Computed values

Nb$_{2}$CN (space group R$\bar{3}$m); DFT-PBE (remark: doubtful: it includes the strain energy of another functional's geometry); heat of formation: -0.9 eV per atom
ordered Ga$_{0.8}$Al$_{0.2}$P (space group Imm2); DFT-PBE; heat of formation: -0.5 eV per atom
Sn3Ge4SiC2 (space group Cm); DFT-PBEsol (remark: doubtful: it includes the strain energy of another functional's geometry); heat of formation: 0.5 eV per atom
Sc2Ge2Se2S3 (space group P3m1); SCAN (remark: doubtful: it includes the strain energy of another functional's geometry); heat of formation: -1.2 eV per atom